DFT results

## tetragonal Ni₆SiSb (space group P4/mmm, No. 123), Sb-site Bi, 1 out of 4
r2SCAN+SOC results
near-Fermi-level density of states (DOS, window half-width ≈ 0.4 eV): 0.644 states/eV per atom